Computed values

Crystal, Symmetry, Method, Result
MgPd2Sb, "P4/mmm, no. 123", r²SCAN, nearest neighbours (Mg–Pd) 2.83 Å; nearest neighbours (Pd–Sb) 2.83 Å
UOF4, "R3m, no. 160", r2SCAN + spin-orbit coupling, valence spin splitting 72 meV; conduction spin splitting 86 meV
Sr2YPd3Sb4, P-4m2, r2SCAN+rVV10, mean Bader charge (Sr) 1.43 e; mean Bader charge (Y) 1.64 e; mean Bader charge (Pd) -0.76 e; mean Bader charge (Sb) -0.56 e
Ca2CuZn, "P4/mmm, no. 123", r²SCAN, states at the Fermi level 0.74 per eV per atom
Y3BC3, Cmcm, r²SCAN, elastic constant (C11) 250 GPa; elastic constant (C12) 57.2 GPa; elastic constant (C13) 48.9 GPa; elastic constant (C22) 234 GPa; elastic constant (C23) 100 GPa; elastic constant (C33) 204 GPa
NaCa2LaSe4, "P2/m, no. 10", r2SCAN+rVV10, "electrons per atom (filled shells, La 5d) 1.8; electrons per atom (filled shells, La 4f) 0.2; band centre from the valence band top (filled shells, La 4f) -1.11 eV; electrons per atom (filled shells, Se 4p) 5.1; band centre from the valence band top (filled shells, Se 4p) -1.50 eV"
Cs4Ca3H10, "I4/mmm, no. 139", r²SCAN, mean Bader charge (Cs) 0.76 e; mean Bader charge (Ca) 1.51 e; mean Bader charge (H) -0.76 e
CoNiPdPt, "I-4m2, no. 119", r²SCAN, wavelength (dip in reflectance) 700 nm; reflectance (dip in reflectance) 66 %